Calculated properties

r2SCAN run on H_i near the interface of Si0.5Ge0.5 pseudomorphically grown on Si(001), Si0.5Ge0.5 side of interface 1, 4.2 Å in, coordinated by 2 Si when charged +1 and by 1 Si when charged -1 (remark: one site in one model; a metastable level in HSE06; the same calculation in HSE06 missed its lab check) finished: trap energy E_T − E_V for the +1/0 transition, with respect to the Si0.5Ge0.5 valence band = 0.18 eV
TASK run on SiO2 on pseudomorphic Si0.5Ge0.5(001) with the in-plane lattice constant of Si, Si dangling bond (backed by two Si and one Ge, a model of the Pb1 centre) near the interface, z = 1.0 Å into Si0.5Ge0.5, with z = 0 at interface 1 (remark: one site in one model; one charge is only metastable; the same calculation in HSE06 failed its lab check on Si and SiC) finished: trap energy E_T − E_V for the +1/0 transition, with respect to the Si0.5Ge0.5 valence band = -0.63 eV